PbBe3TeSSe2 (space group Cm) by WC => electron effective mass 0.37 m_0